Relaxed structures from a DFT study of these cases:
- an O vacancy with added H and F near the interface of HfO2/SiO2 on Si(001)
- an O vacancy near the interface of HfO2/SiO2 on Si(001)

They can include metastable forms and reference structures, such as a clean host or a free molecule. Learned potentials proposed many of the starting structures, and made any amorphous part.

A periodic cell (FH5Hf33O129Si122), relaxed in r2SCAN:
290
Lattice="10.8885 0 0 0 10.8885 0 1.0762 -0.3654 37.9438" pbc="T T T"
O 2.865 2.734 0.124
O 8.328 8.116 0.178
Si 9.471 9.273 0.244
Si 4.043 3.86 0.268
Si 1.602 1.738 0.401
Si 2.014 7.052 0.356
Si 4.114 9.39 0.395
Si 7.522 1.803 0.548
Si 7.21 6.975 0.478
Si 9.194 3.584 0.583
Si 0.254 8.153 1.521
Si 2.839 0.055 1.591
Si 5.686 2.785 1.631
Si 8.496 0.025 1.694
Si 3.039 5.468 1.7
Si 5.644 8.201 1.723
Si 0.113 2.772 1.836
Si 8.321 5.389 1.776
Si 4.284 1.382 2.955
Si 9.798 6.799 2.977
Si 1.542 9.535 2.977
Si 7.046 9.579 3.026
Si 6.94 4.106 3.137
Si 1.573 4.164 3.052
Si 4.353 6.809 3.107
Si 9.795 1.3 3.174
Si 8.417 8.172 4.348
Si 5.642 0.032 4.365
Si 2.943 2.744 4.355
Si 8.361 2.71 4.421
Si 0.227 5.496 4.422
Si 2.924 8.194 4.366
Si 5.655 5.469 4.51
Si 0.27 10.841 4.471
Si 4.298 9.547 5.744
Si 1.62 1.377 5.765
Si 6.994 1.368 5.765
Si 4.265 4.085 5.784
Si 9.746 4.096 5.756
Si 7.067 6.838 5.777
Si 1.582 6.851 5.765
Si 9.749 9.504 5.776
Si 2.964 0.025 7.139
Si 8.378 0.004 7.097
Si 0.23 2.731 7.11
Si 5.649 2.732 7.124
Si 2.925 5.476 7.117
Si 8.397 5.453 7.138
Si 0.219 8.166 7.146
Si 5.676 8.191 7.114
Si 4.325 1.381 8.509
Si 9.736 1.368 8.461
Si 1.578 4.115 8.472
Si 7.012 4.085 8.484
Si 4.312 6.812 8.476
Si 9.746 6.812 8.507
Si 1.585 9.538 8.482
Si 7.041 9.547 8.479
Si 5.705 0.015 9.844
Si 11.075 -0.012 9.82
Si 8.365 2.711 9.839
Si 2.97 2.789 9.828
Si 11.094 5.441 9.846
Si 2.968 8.189 9.837
Si 5.661 5.446 9.852
Si 8.383 8.186 9.858
Si 1.58 1.386 11.073
Si 9.703 4.089 11.187
Si 1.574 6.825 11.161
Si 7.01 6.823 11.204
Si 4.372 9.535 11.194
Si 7.04 1.346 11.256
Si 4.33 4.107 11.271
Si 9.72 9.544 11.256
Si 2.997 0.096 12.402
Si 11.076 2.663 12.436
Si 5.718 2.717 12.636
Si 2.935 5.537 12.553
Si 8.373 5.489 12.562
Si 5.706 8.173 12.628
Si 11.138 8.184 12.554
Si 8.343 -0.034 12.688
Si 1.552 4.045 13.71
Si 1.692 9.611 13.735
Si 4.307 1.322 13.937
Si 9.795 1.33 13.931
Si 9.782 6.826 13.926
Si 7.067 4.132 13.986
Si 4.228 6.931 13.993
Si 7.014 9.484 14.154
H 4.311 4.107 14.755
Si 2.645 2.525 15.086
Si 5.273 5.189 15.111
Si 10.966 5.182 15.08
Si 0.574 0.18 15.156
Si 8.743 2.982 15.193
Si 3.292 8.771 15.222
Si 5.108 10.399 15.243
Si 8.336 7.912 15.456
O 1.584 1.381 15.598
O 9.863 4.093 15.689
F 7.209 6.802 15.784
H 0.863 5.809 16.167
O 8.154 2.226 16.517
O 3.001 3.303 16.469
H 5.386 -0.066 16.646
O 11.214 10.24 16.556
O 5.173 5.445 16.728
O 2.502 8.646 16.688
O 8.958 8.16 16.959
Si 1.306 9.373 17.538
O 6.416 3.523 17.932
Si 7.829 2.735 18.019
Si 2.56 3.408 18.012
O 10.026 5.949 17.985
O 1.033 3.993 18.114
Si 5.296 4.674 18.133
Si 9.809 7.54 18.211
O 11.252 8.268 18.256
O 9.18 3.519 18.508
O 3.795 4.277 18.646
O 2.68 1.947 18.666
Si 10.467 4.528 18.658
O 1.998 10.291 18.675
O 7.468 1.497 18.966
O 5.948 5.594 19.297
Si 2.06 0.766 19.554
O 9.008 7.771 19.631
O 11.429 1.248 19.893
O 6.643 10.086 19.989
O 10.686 4.786 20.228
Si 7.514 0.557 20.264
O 9.103 0.252 20.478
Si 6.372 5.202 20.813
O 2.906 0.563 20.91
Si 10.372 1.032 21.071
O 7.812 4.541 21.097
Si 9.188 8.008 21.231
Hf 5.982 8.812 21.32
O 5.265 4.169 21.435
O 6.367 6.674 21.517
O 7.044 1.235 21.646
O 10.359 8.966 21.599
O 3.234 5.766 21.672
Hf 9.699 4.474 21.841
O 10.024 2.428 21.9
O 4.131 8.241 21.89
O 9.306 6.595 22.081
O 7.844 8.587 22.055
O 2.838 3.148 22.177
Si 3.873 4.374 22.198
O 1.534 7.704 22.165
O 11.031 0.291 22.355
Si 2.999 7.194 22.379
O 5.378 10.289 22.584
Hf 3.135 1.04 22.813
Hf 0.68 9.243 23.14
O 11.28 4.824 23.152
Hf 7.571 6.649 23.336
O 2.571 9.959 23.311
Hf 6.565 0.864 23.538
O 4.892 1.974 23.593
O 1.576 1.824 23.749
O 6.459 5.02 23.821
O 3.828 4.611 23.855
Hf 10.422 1.55 23.97
O 8.396 1.995 24.004
O 8.848 4.878 23.954
O 5.869 7.628 24.044
O 3.336 7.216 24.054
Hf 4.429 9.202 24.134
Hf 1.834 3.839 24.181
Hf 10.419 6.042 24.741
O 11.449 7.837 24.672
O 10.621 10.611 24.744
O 8.72 7.463 24.791
O 6.21 10.16 24.895
Hf 7.491 3.618 25.015
Hf 5.029 5.934 24.987
O 3.706 0.351 25.061
O 10.986 3.087 25.266
O 1.37 5.49 25.473
O 6.572 1.683 25.551
Hf 4.533 2.212 25.73
O 2.706 3.021 25.905
O 5.578 4.023 25.933
Hf 2.147 7.326 26.015
O 3.707 8.783 26.036
O 6.69 6.281 26.325
O 3.75 6.032 26.511
O 8.591 9.778 26.527
O 9.777 6.002 26.613
Hf 6.807 -0.236 26.76
Hf 8.287 7.596 26.786
Hf 10.51 10.427 26.797
O 1.444 0.784 26.852
O 7.986 3.766 26.907
O 1.272 9.129 26.872
Hf 3.009 10.484 26.908
O 9.913 1.46 27.035
Hf 0.928 2.723 27.162
O 4.682 0.896 27.355
O 6.483 8.824 27.558
Hf 6.5 4.924 27.894
O 9.965 7.954 28.02
O 1.937 6.912 28.075
O 7.257 1.141 28.194
O 10.379 3.922 28.205
O 2.23 3.799 28.322
Hf 8.866 2.503 28.379
O 4.895 3.673 28.451
Hf 3.37 5.479 28.495
O 8.012 6.182 28.551
Hf 9.944 5.862 28.753
O 5.215 6.395 28.85
O 2.762 9.729 28.868
O 10.609 10.342 28.878
Hf 0.825 8.52 28.979
Hf 5.588 1.886 29.206
O 0.915 1.875 29.348
O 7.289 3.479 29.404
Hf 5.755 8.335 29.389
O 5.401 10.493 29.662
O 3.718 1.514 29.897
O 11.059 6.944 30.113
Hf 2.347 2.977 30.202
O 9.269 1.889 30.273
O 2.898 5.118 30.382
O 7.371 8.211 30.367
Hf 3.596 10.371 30.522
Hf 10.89 0.498 30.587
O 9.527 4.674 30.739
O 4.393 8.478 30.887
O 0.913 9.369 30.886
O 5.841 2.509 31.236
Hf 7.919 3.252 31.394
O 1.934 0.865 31.604
O 1.045 3.696 31.652
Si 7.701 8.411 31.936
Si 10.566 4.512 31.956
O 3.492 3.386 32.071
O 7.062 4.936 32.071
Hf 11.155 7.874 32.137
O 9.163 7.85 32.199
O 9.87 0.099 32.276
O 2.385 7.218 32.255
O 7.451 9.959 32.307
Si 4.822 2.603 32.511
Hf 2.504 5.191 32.459
O 7.797 1.714 32.626
O 11.225 5.821 32.622
O 3.198 9.843 32.697
O 6.491 7.597 32.754
Si 8.397 0.253 32.918
O 4.25 1.119 32.88
O 4.715 5.949 32.942
Si 2.735 0.48 32.992
Hf 4.046 7.958 32.955
O 9.748 3.599 33.059
Si 6.365 5.944 33.089
O 5.435 3.318 33.842
O 11.189 8.727 33.925
O 1.914 0.782 34.313
O 2.426 5.204 34.419
O 8.251 0.07 34.541
O 7.177 5.841 34.502
Si 9.971 3.444 34.721
O 3.403 7.624 34.812
O 11.497 2.888 35.059
O 8.776 2.516 35.249
O 9.248 7.472 35.233
O 3.477 2.546 35.32
O 9.629 4.919 35.273
Si 1.946 1.963 35.435
Si 5.105 2.802 35.369
Si 2.431 6.459 35.436
Si 10.745 8.144 35.355
O 6.188 1.573 35.519
Si 8.476 6.065 35.464
Si 7.801 1.246 35.553
O 11.812 6.986 35.726
O 5.436 3.814 36.607
O 10.801 9.232 36.591
O 1.857 1.276 36.901
O 2.863 5.891 36.898
O 7.858 5.999 36.965
O 8.154 0.783 37.05
H 5.84 9.595 37.127
H 10.758 3.643 37.199
O 4.109 7.888 37.862

A periodic cell (FH5Hf33O129Si122, charge +1, net moment 1 μB), relaxed in r2SCAN:
290
Lattice="10.8885 0 0 0 10.8885 0 1.0762 -0.3654 37.9438" pbc="T T T"
O 2.844 2.746 0.157
O 8.311 8.127 0.209
Si 9.457 9.279 0.235
Si 4.027 3.866 0.262
Si 2 7.053 0.343
Si 1.581 1.744 0.396
Si 4.099 9.4 0.391
Si 7.508 1.809 0.536
Si 7.195 6.978 0.472
Si 9.181 3.593 0.578
Si 0.239 8.155 1.528
Si 2.821 0.061 1.599
Si 5.671 2.789 1.639
Si 8.478 0.033 1.699
Si 3.022 5.474 1.709
Si 5.626 8.206 1.726
Si 0.09 2.776 1.843
Si 8.305 5.392 1.784
Si 4.265 1.388 2.954
Si 1.554 4.168 3.049
Si 9.78 6.804 2.974
Si 1.522 9.541 2.979
Si 7.028 9.584 3.022
Si 6.919 4.113 3.141
Si 4.334 6.817 3.109
Si 9.773 1.306 3.179
Si 5.623 0.037 4.371
Si 2.921 2.747 4.365
Si 8.339 2.716 4.436
Si 0.204 5.498 4.429
Si 2.903 8.2 4.379
Si 8.398 8.177 4.355
Si 0.247 -0.044 4.482
Si 5.634 5.475 4.522
Si 4.278 9.554 5.747
Si 1.597 1.381 5.77
Si 6.97 1.37 5.771
Si 4.241 4.089 5.789
Si 9.725 4.101 5.762
Si 7.05 6.845 5.782
Si 1.558 6.853 5.769
Si 9.724 9.507 5.783
Si 8.349 0.004 7.114
Si 0.204 2.734 7.125
Si 5.624 2.735 7.136
Si 2.897 5.477 7.131
Si 5.656 8.199 7.126
Si 2.941 0.027 7.151
Si 8.38 5.46 7.154
Si 11.081 8.167 7.159
Si 4.3 1.384 8.519
Si 9.706 1.371 8.469
Si 1.547 4.118 8.487
Si 6.988 4.092 8.485
Si 4.289 6.817 8.474
Si 9.728 6.817 8.528
Si 1.557 9.541 8.486
Si 7.013 9.551 8.501
Si 11.042 -0.014 9.831
Si 2.938 2.785 9.842
Si 2.947 8.193 9.839
Si 5.675 0.027 9.875
Si 8.338 2.722 9.851
Si 11.079 5.448 9.883
Si 5.634 5.45 9.857
Si 8.355 8.184 9.885
Si 1.544 1.383 11.081
Si 9.663 4.1 11.207
Si 1.582 6.833 11.184
Si 6.968 6.819 11.218
Si 4.33 9.539 11.204
Si 7.02 1.367 11.274
Si 4.304 4.109 11.269
Si 9.695 9.545 11.271
Si 2.935 0.082 12.429
Si 11.04 2.662 12.448
Si 2.937 5.522 12.591
Si 8.305 5.472 12.6
Si 5.651 8.171 12.635
Si 11.115 8.165 12.563
Si 8.305 -0.029 12.701
Si 5.662 2.725 12.655
Si 1.505 4.066 13.708
Si 1.634 9.604 13.777
Si 4.266 1.316 13.933
Si 9.775 1.324 13.938
Si 9.721 6.829 13.914
Si 6.991 4.104 14.04
Si 4.205 6.924 14.044
Si 6.959 9.47 14.139
Si 2.619 2.551 15.064
Si 10.917 5.204 15.087
H 9.699 9.551 15.139
Si 0.543 0.196 15.222
Si 8.72 2.962 15.211
Si 5.747 5.704 15.308
Si 3.258 8.783 15.252
Si 5.081 10.409 15.255
Si 8.757 8.419 15.365
O 1.555 1.429 15.57
O 9.825 4.097 15.671
F 6.949 6.714 15.711
H 0.826 5.828 16.164
O 3.049 3.352 16.406
O 8.183 2.177 16.533
H 5.374 -0.048 16.651
O 5.065 5.421 16.747
O 2.494 8.656 16.721
O 11.288 10.356 16.684
O 8.866 8.067 16.976
Si 1.314 9.373 17.611
O 6.477 3.574 17.845
Si 7.852 2.731 18.026
Si 2.579 3.364 17.963
O 10.04 5.916 17.989
O 1.061 3.969 18.08
Si 5.298 4.64 18.146
Si 9.777 7.503 18.208
O 11.215 8.252 18.222
O 2.667 1.861 18.527
O 9.219 3.483 18.503
O 3.821 4.175 18.654
Si 10.5 4.502 18.662
O 2.017 10.213 18.795
O 7.41 1.54 18.994
O 5.937 5.566 19.303
Si 2.094 0.76 19.556
O 8.997 7.739 19.633
O 0.589 1.281 19.903
O 6.668 10.091 19.989
O 10.727 4.758 20.226
Si 7.532 0.564 20.268
O 9.135 0.29 20.409
Si 6.386 5.201 20.823
O 2.975 0.634 20.893
Si 10.393 1.05 21.056
O 7.832 4.543 21.079
Si 9.198 8.005 21.228
Hf 5.999 8.824 21.327
O 5.284 4.168 21.452
O 6.385 6.68 21.508
O 10.373 8.969 21.568
O 7.095 1.219 21.668
O 3.259 5.777 21.666
Hf 9.717 4.481 21.841
O 10.033 2.436 21.895
O 4.146 8.252 21.879
O 9.323 6.597 22.083
O 1.549 7.712 22.149
O 7.862 8.59 22.058
O 2.848 3.166 22.188
Si 3.889 4.386 22.207
O 11.027 0.293 22.341
Si 3.014 7.204 22.371
O 5.39 10.302 22.587
Hf 3.156 1.059 22.817
O 11.291 4.833 23.149
Hf 0.69 9.248 23.121
Hf 7.583 6.66 23.338
O 2.579 9.975 23.289
Hf 6.58 0.868 23.554
O 4.91 1.987 23.599
O 1.582 1.83 23.739
O 6.469 5.033 23.822
O 3.838 4.626 23.862
Hf 10.43 1.555 23.962
O 8.406 2.006 24.012
O 8.859 4.883 23.95
O 3.345 7.23 24.047
O 5.879 7.641 24.036
Hf 4.433 9.214 24.13
Hf 1.843 3.846 24.179
Hf 10.428 6.049 24.738
O 11.459 7.844 24.658
O 10.629 10.617 24.736
O 8.729 7.471 24.792
O 6.214 10.165 24.902
Hf 7.502 3.628 25.016
Hf 5.039 5.949 24.987
O 3.712 0.36 25.056
O 10.993 3.093 25.261
O 1.377 5.498 25.472
O 6.583 1.689 25.561
Hf 4.543 2.224 25.735
O 2.714 3.026 25.903
O 5.587 4.034 25.933
Hf 2.152 7.336 26.009
O 3.711 8.792 26.031
O 6.696 6.291 26.326
O 3.756 6.044 26.51
O 8.597 9.784 26.526
O 9.784 6.008 26.611
Hf 6.814 -0.232 26.766
Hf 8.293 7.603 26.787
Hf 10.515 10.437 26.788
O 1.448 0.792 26.85
O 7.992 3.774 26.91
O 1.274 9.135 26.867
Hf 3.013 10.492 26.902
O 9.917 1.469 27.033
Hf 0.93 2.731 27.155
O 4.685 0.902 27.357
O 6.491 8.826 27.561
Hf 6.502 4.93 27.892
O 9.968 7.957 28.022
O 1.935 6.916 28.07
O 7.26 1.143 28.201
O 10.383 3.926 28.207
O 2.233 3.803 28.32
Hf 8.868 2.509 28.377
O 4.897 3.674 28.447
Hf 3.369 5.486 28.488
O 8.016 6.185 28.551
Hf 9.948 5.868 28.748
O 5.215 6.398 28.851
O 2.764 9.732 28.862
O 10.612 10.347 28.874
Hf 0.828 8.527 28.972
Hf 5.589 1.89 29.203
O 0.915 1.879 29.351
O 7.288 3.482 29.405
Hf 5.757 8.338 29.388
O 5.397 10.492 29.66
O 3.72 1.517 29.903
O 11.059 6.952 30.117
Hf 2.348 2.981 30.198
O 9.267 1.894 30.276
O 2.897 5.127 30.38
O 7.371 8.214 30.37
Hf 3.593 10.372 30.516
Hf 10.889 0.503 30.581
O 9.525 4.677 30.744
O 4.393 8.48 30.891
O 0.92 9.376 30.883
O 5.844 2.509 31.24
Hf 7.918 3.255 31.389
O 1.934 0.872 31.608
O 1.046 3.703 31.653
Si 7.699 8.418 31.937
Si 10.568 4.518 31.957
O 3.493 3.394 32.07
O 7.063 4.938 32.077
Hf 11.152 7.879 32.123
O 9.161 7.859 32.209
O 9.872 0.1 32.276
O 2.383 7.226 32.258
O 7.447 9.966 32.31
Hf 2.503 5.199 32.447
Si 4.82 2.609 32.508
O 7.802 1.724 32.638
O 11.223 5.828 32.623
O 3.202 9.85 32.702
O 6.49 7.602 32.758
Si 8.398 0.258 32.914
O 4.247 1.133 32.901
O 4.712 5.955 32.943
Hf 4.046 7.966 32.948
Si 2.735 0.486 32.991
O 9.754 3.604 33.067
Si 6.361 5.95 33.086
O 5.429 3.328 33.844
O 11.192 8.726 33.925
O 1.912 0.788 34.316
O 2.419 5.204 34.418
O 8.252 0.073 34.543
O 7.17 5.845 34.505
Si 9.969 3.45 34.719
O 3.404 7.628 34.818
O 11.493 2.896 35.077
O 9.246 7.476 35.249
O 3.473 2.549 35.343
O 8.779 2.523 35.267
O 9.625 4.922 35.286
Si 10.746 8.143 35.347
Si 1.94 1.969 35.431
Si 5.099 2.806 35.362
Si 2.429 6.463 35.424
Si 7.799 1.252 35.543
O 6.186 1.582 35.527
Si 8.472 6.068 35.458
O 11.814 6.994 35.745
O 5.424 3.815 36.613
O 10.789 9.234 36.593
O 1.844 1.281 36.904
O 2.86 5.889 36.895
O 7.851 6.002 36.966
O 8.139 0.785 37.05
H 5.824 9.607 37.127
H 10.759 3.668 37.206
O 4.092 7.897 37.877

A periodic cell (FH5Hf33O129Si122, charge +2), relaxed in r2SCAN:
290
Lattice="10.8885 0 0 0 10.8885 0 1.0762 -0.3654 37.9438" pbc="T T T"
O 2.842 2.756 0.182
Si 4.027 3.873 0.247
O 8.313 8.133 0.232
Si 9.459 9.283 0.22
Si 2.004 7.054 0.324
Si 1.579 1.75 0.387
Si 4.104 9.406 0.377
Si 7.512 1.814 0.518
Si 7.197 6.979 0.46
Si 9.187 3.6 0.563
Si 0.243 8.157 1.53
Si 2.826 0.066 1.598
Si 5.675 2.793 1.639
Si 8.479 0.039 1.698
Si 3.022 5.479 1.712
Si 5.628 8.211 1.723
Si 0.087 2.782 1.844
Si 8.31 5.392 1.783
Si 4.267 1.393 2.947
Si 1.555 4.171 3.042
Si 9.782 6.807 2.967
Si 1.524 9.546 2.973
Si 7.03 9.587 3.014
Si 6.921 4.117 3.137
Si 4.334 6.824 3.102
Si 9.771 1.311 3.176
Si 5.625 0.042 4.372
Si 8.339 2.722 4.442
Si 2.923 2.75 4.368
Si 0.203 5.5 4.431
Si 2.903 8.206 4.383
Si 8.398 8.18 4.357
Si 0.246 -0.041 4.482
Si 5.633 5.479 4.522
Si 4.279 9.56 5.744
Si 1.595 1.384 5.768
Si 6.97 1.373 5.77
Si 4.242 4.094 5.787
Si 9.725 4.106 5.762
Si 7.048 6.848 5.779
Si 1.558 6.855 5.766
Si 9.725 9.51 5.78
Si 8.349 0.006 7.119
Si 0.204 2.738 7.131
Si 5.624 2.739 7.141
Si 2.897 5.48 7.137
Si 5.656 8.202 7.131
Si 2.94 0.031 7.155
Si 8.378 5.464 7.159
Si 11.08 8.17 7.162
Si 4.299 1.387 8.519
Si 9.705 1.374 8.47
Si 1.547 4.121 8.489
Si 6.988 4.096 8.487
Si 4.289 6.821 8.475
Si 9.725 6.82 8.528
Si 1.557 9.543 8.485
Si 7.012 9.553 8.501
Si 11.041 -0.012 9.837
Si 2.945 8.196 9.847
Si 5.674 0.03 9.882
Si 8.337 2.724 9.861
Si 2.936 2.788 9.851
Si 5.633 5.454 9.866
Si 11.077 5.452 9.889
Si 8.353 8.185 9.893
Si 1.544 1.383 11.083
Si 9.662 4.104 11.21
Si 1.581 6.836 11.187
Si 6.968 6.821 11.224
Si 4.331 9.538 11.206
Si 7.017 1.368 11.279
Si 4.303 4.111 11.274
Si 9.693 9.547 11.273
Si 2.934 0.083 12.441
Si 11.04 2.663 12.459
Si 2.935 5.525 12.599
Si 8.305 5.471 12.614
Si 5.65 8.173 12.647
Si 11.11 8.165 12.574
Si 8.301 -0.03 12.71
Si 5.661 2.726 12.666
Si 1.502 4.071 13.712
Si 1.634 9.6 13.778
Si 4.266 1.316 13.941
Si 9.775 1.321 13.938
Si 9.719 6.829 13.923
Si 6.989 4.103 14.048
Si 4.201 6.926 14.048
Si 6.958 9.47 14.15
Si 2.616 2.556 15.076
Si 10.919 5.206 15.104
H 9.696 9.554 15.142
Si 0.541 0.192 15.234
Si 8.721 2.956 15.227
Si 5.744 5.704 15.324
Si 3.256 8.786 15.267
Si 5.083 10.414 15.27
Si 8.759 8.42 15.38
O 1.549 1.43 15.559
O 9.827 4.092 15.665
F 6.948 6.716 15.706
H 0.832 5.83 16.175
O 3.041 3.358 16.41
O 8.182 2.167 16.538
H 5.381 -0.04 16.663
O 2.49 8.652 16.725
O 11.29 10.348 16.686
O 5.055 5.424 16.753
O 8.866 8.066 16.981
Si 1.312 9.368 17.627
O 6.475 3.577 17.82
Si 7.844 2.729 18.035
Si 2.574 3.362 17.975
O 10.037 5.91 17.979
O 1.056 3.968 18.077
Si 5.298 4.636 18.155
Si 9.774 7.494 18.22
O 11.212 8.243 18.221
O 2.662 1.853 18.518
O 9.216 3.481 18.496
O 3.82 4.17 18.657
Si 10.496 4.5 18.67
O 2.018 10.212 18.799
O 7.389 1.543 18.997
O 5.943 5.56 19.302
Si 2.095 0.761 19.565
O 8.991 7.731 19.635
O 0.59 1.28 19.902
O 6.666 10.087 19.985
O 10.724 4.763 20.227
Si 7.528 0.56 20.27
O 9.134 0.296 20.388
Si 6.39 5.2 20.829
O 2.981 0.634 20.892
Si 10.388 1.05 21.052
O 7.834 4.539 21.072
Si 9.197 8.005 21.232
Hf 5.997 8.826 21.333
O 5.285 4.167 21.449
O 6.39 6.681 21.505
O 10.378 8.968 21.551
O 7.1 1.211 21.67
O 3.26 5.774 21.662
Hf 9.714 4.479 21.849
O 10.03 2.436 21.888
O 4.144 8.25 21.869
O 9.322 6.597 22.083
O 1.548 7.71 22.143
O 7.865 8.594 22.059
O 2.851 3.163 22.185
Si 3.89 4.384 22.207
O 11.016 0.289 22.338
Si 3.014 7.202 22.366
O 5.383 10.305 22.587
Hf 3.16 1.058 22.821
O 11.292 4.833 23.146
Hf 0.689 9.245 23.115
Hf 7.583 6.664 23.341
O 2.576 9.974 23.284
Hf 6.58 0.866 23.558
O 4.912 1.99 23.601
O 1.58 1.827 23.733
O 6.47 5.035 23.819
O 3.837 4.626 23.86
O 8.859 4.881 23.946
Hf 10.429 1.552 23.96
O 8.405 2.007 24.01
O 3.345 7.23 24.042
O 5.878 7.643 24.03
Hf 4.429 9.214 24.13
Hf 1.843 3.844 24.177
Hf 10.429 6.048 24.737
O 11.46 7.842 24.653
O 10.629 10.615 24.733
O 8.732 7.471 24.792
O 6.212 10.163 24.902
Hf 7.501 3.628 25.014
Hf 5.038 5.949 24.983
O 3.71 0.361 25.051
O 10.993 3.093 25.257
O 1.377 5.496 25.47
O 6.584 1.687 25.562
Hf 4.544 2.226 25.736
O 2.712 3.024 25.9
O 5.587 4.035 25.93
Hf 2.151 7.335 26.005
O 3.71 8.791 26.029
O 6.696 6.29 26.322
O 3.756 6.044 26.507
O 8.597 9.782 26.524
O 9.783 6.005 26.61
Hf 6.814 -0.235 26.765
O 1.446 0.792 26.849
Hf 8.292 7.602 26.785
Hf 10.514 10.436 26.783
O 7.991 3.772 26.909
O 1.271 9.134 26.863
Hf 3.012 10.493 26.898
O 9.916 1.469 27.029
Hf 0.928 2.731 27.149
O 4.682 0.9 27.356
O 6.493 8.821 27.559
Hf 6.5 4.929 27.888
O 9.967 7.954 28.021
O 1.93 6.913 28.067
O 7.259 1.139 28.201
O 10.381 3.923 28.208
O 2.231 3.801 28.319
Hf 8.866 2.506 28.372
O 4.895 3.669 28.442
Hf 3.366 5.484 28.482
O 8.015 6.181 28.55
Hf 9.947 5.866 28.742
O 5.212 6.394 28.849
O 2.762 9.727 28.856
O 10.61 10.345 28.871
Hf 0.827 8.525 28.965
Hf 5.587 1.886 29.196
O 0.915 1.876 29.352
O 7.284 3.478 29.403
Hf 5.759 8.333 29.383
O 5.393 10.483 29.654
O 3.72 1.512 29.906
O 11.057 6.952 30.118
Hf 2.348 2.977 30.192
O 9.263 1.89 30.276
O 2.896 5.127 30.378
O 7.374 8.212 30.369
Hf 3.589 10.366 30.508
Hf 10.887 0.501 30.576
O 9.522 4.672 30.746
O 4.393 8.474 30.891
O 0.925 9.374 30.879
O 5.846 2.5 31.239
Hf 7.917 3.249 31.381
O 1.935 0.869 31.61
O 1.049 3.702 31.651
Si 7.7 8.419 31.935
Si 10.569 4.515 31.954
O 3.495 3.393 32.068
O 7.065 4.932 32.078
Hf 11.151 7.875 32.108
O 9.16 7.862 32.216
O 9.873 0.097 32.276
O 2.382 7.225 32.259
O 7.444 9.967 32.31
Hf 2.503 5.197 32.436
Si 4.821 2.607 32.501
O 7.806 1.727 32.65
O 11.223 5.826 32.623
O 3.208 9.849 32.704
O 6.491 7.601 32.757
Si 8.4 0.257 32.909
O 4.247 1.138 32.917
O 4.713 5.952 32.944
Hf 4.049 7.965 32.936
Si 2.738 0.484 32.988
O 9.761 3.601 33.07
Si 6.362 5.949 33.079
O 5.43 3.329 33.84
O 11.202 8.72 33.922
O 1.916 0.785 34.318
O 2.416 5.199 34.416
O 8.256 0.069 34.542
O 7.172 5.845 34.504
Si 9.973 3.449 34.715
O 3.41 7.628 34.82
O 11.494 2.896 35.088
O 8.787 2.522 35.28
Si 5.101 2.804 35.35
O 9.629 4.918 35.293
O 9.252 7.474 35.259
Si 10.755 8.138 35.336
Si 1.942 1.97 35.423
O 3.477 2.548 35.36
Si 8.476 6.065 35.446
Si 2.433 6.462 35.409
Si 7.802 1.253 35.531
O 6.189 1.586 35.533
O 11.822 6.997 35.761
O 5.425 3.815 36.609
O 10.79 9.235 36.588
O 1.843 1.283 36.905
O 2.867 5.885 36.889
O 8.135 0.781 37.048
O 7.855 6.003 36.963
H 5.826 9.613 37.114
H 10.781 3.688 37.204
O 4.095 7.902 37.883
